Calculated properties

When Pd3Rh2Fe4 [No. 164] is calculated with r2SCAN, the Fe-3d N(EF) per eV per Fe atom is 0.80, the Rh-4d N(EF) per eV per Rh atom is 0.48 and the Pd-4d N(EF) per eV per Pd atom is 0.43.

When SrZnGe [P-6m2] is calculated with HSE06, the calculated E_gap is 0.0 eV.

When InRhBa [No. 14] is calculated with r2SCAN, the volume-specific absorption cross-section σ_abs/V of a small sphere in H₂O (400–700 nm) is 23 μm²/μm³ and the volume-specific absorption cross-section σ_abs/V of a small sphere in H₂O (700–1350 nm) is 7.2 μm²/μm³.

We ran r2SCAN on Sc4BSeS2 [No. 119] and found that its volume-specific absorption cross-section σ_abs/V of a small sphere in H₂O (400–700 nm) is 20 μm²/μm³ and its volume-specific absorption cross-section σ_abs/V of a small sphere in H₂O (700–1350 nm) is 9.5 μm²/μm³.

When Pu2BaCl8 [No. 2] is calculated with r2SCAN+rVV10, the electron density-of-states effective mass is 14 mₑ, the conduction band effective density of states Nc at 300 K is 1.3e+21 cm^-3, the ΔE to next CB (same spin) is 0.01 eV, the energy separation to the opposite-spin conduction band minimum is 1.60 eV, the hole effective mass mp* is 47 mₑ and the mh* (DOS) is 14 mₑ.

We ran r2SCAN+rVV10 on InSr2SbTe5 [No. 36] and found that its Te 5s orbital occupancy per atom is 1.8, its occupied Te 5s band centre relative to the VBM is -10.75 eV, its Te 5p orbital occupancy per atom is 4.7 and its occupied Te 5p band centre relative to the VBM is -2.16 eV.

We ran r2SCAN on RhNiCrMo [No. 47] and found that its DOS at EF is 0.68 per eV per atom.

When Co8Hf3Mg [No. 156] is calculated with r2SCAN, the net magnetization is 0.8 Bohr magnetons per atom.